DFT results

Compound  Symmetry  System  Method  Remark  Result
Ga2Pt2ScSr  P-3m1, no. 164  -  optB88-vdW  -  cell volume per atom 20.8 Å³ per atom
CuPtSr2  R3m, no. 160  -  DFT-r2SCAN  without LO-TO splitting  highest optical phonon frequency at Γ 191 cm⁻¹
CdBeO2  I-42d, no. 122  at a pressure of 6 GPa  DFT-PBEsol  -  frequency of the lowest Γ-point optical mode (negative values denote imaginary frequencies) 120.2 cm⁻¹; average high-frequency dielectric constant 4.711; zero-frequency electronic refractive index (directional average) 2.170; n_e − n_o -0.011
chalcopyrite GaAgS2  I-42d, no. 122  -3% (110) biaxial strain  PET-OMat-S (machine-learned potential)  -  frequency of the lowest Γ-point optical mode (negative values denote imaginary frequencies) 23.92 cm⁻¹